We ran PBEsol on a 2D sheet of WTaS2Se2 (remark: doubtful) and found that its WF is 5.73 eV.